Calculated properties

BaLaNiO6Pa (space group Pc, No. 7) / r2SCAN+U / formation enthalpy: -3.21 eV atom⁻¹
O10ScSi2Sr2Ta (space group P-1, No. 2) / HSE06 / calculated minimum vertical gap between the valence and conduction bands: 5.56 eV / crystallographic density D_x: 4.93 g/cm³ / energy relative to competing phases: 11 meV atom⁻¹
Ni2GaSi3 (space group R-3m) / r2SCAN / formation enthalpy: -0.38 eV atom⁻¹
Co3Ge5O20Sb2 (space group Cmm2, No. 35) / r2SCAN+U / volume: 9.6 Å³/atom
C2N6Zr7 (space group P4_332, No. 212), (100) slab / PBEsol / surface energy: 1.43 J/m2
AsNY2 (space group Pnma, No. 62) / HSE06 / calculated minimum vertical gap between the valence and conduction bands: 0.66 eV / calculated energy gap including spin-orbit interaction: 0.61 eV
intermetallic LuMg7 (space group P-43m, No. 215) / r2SCAN / formation enthalpy: 0.01 eV atom⁻¹
YCoGeO5 (space group Pbam), (121) surface, no spin / r2SCAN / surface energy: 1.70 J/m2
Ga2O5Si (space group Pnnm, No. 58) / optB86b-vdW / magnetization M: 0.00 μB/atom
Tl3In(SO4)4F4 (space group P-1) / r2SCAN+rVV10 / formation enthalpy: -1.54 eV atom⁻¹
ordered W0.5Mo0.5Te0.5Se1.5 (space group Pm, No. 6) / HSE06 / volume: 24.1 Å³/atom
magnesium mercury bromide (Mg9Hg8Br18) (space group P-31m, No. 162) / r2SCAN / magnetization M: 0.00 μB/atom
Ag4AtCd7CuIn4Se15 (space group P1, No. 1) / HSEsol / volume: 27.6 Å³/atom
Ba4O12Te2Ti (space group R-3m, No. 166) / r2SCAN / volume: 14.0 Å³/atom
magnesium zinc oxide (MgZn2O3) (space group Cmc2_1, No. 36), gap: HSE06, wavelength: 589, thickness: 500 / r2SCAN with independent particles and HSE06's gap, at long wavelengths / static refractive index in the independent-particle approximation: 1.82 / independent-particle birefringence Δn in the long-wavelength limit: 0.011
LiMg2Zn3Be3ScSe10 (space group Pm), ion: Mn2+ / r2SCAN+U, scaled to measurement / r²SCAN+U emission energy E_em of Mn²⁺: 1.76 eV
intermetallic RbIn31 (space group I4/mmm, No. 139), (301) slab / PBEsol / surface energy: 0.40 J/m2
strontium germanide (Sr2Ge) (space group P-62m, No. 189), (10-10) slab / r2SCAN / workfunction: 2.07 eV
yttrium mercury selenide (Y2HgSe4) (space group Fd-3m, No. 227) / r2SCAN / ε_∞ (r2SCAN): 8.77
Br2MgO2Sr2 (space group I4/mmm, No. 139) / r2SCAN+rVV10 / incompressibility: 48 GPa
intermetallic Ni9Zn2Ga7 (space group Cmmm, No. 65), slab: large / r2SCAN (remark: +0.85 eV and +0.62 eV on other faces) / r2SCAN E_ad(CH3): 0.84 eV
tetragonal O3SrTi / r2SCAN+U / crystallographic density D_x: 5.10 g/cm³ / energy relative to competing phases: -47 meV atom⁻¹; vs experiment: O3SrTi (Pm-3m): density = 5.12 g/cm³ (293 K)
intermetallic Hf2V3Re (space group P6_3/mmc, No. 194) / r2SCAN / volume: 16.3 Å³/atom
GeLi2MgTe4 (space group I-42m, No. 121) / r2SCAN+rVV10 / formation enthalpy: -0.69 eV atom⁻¹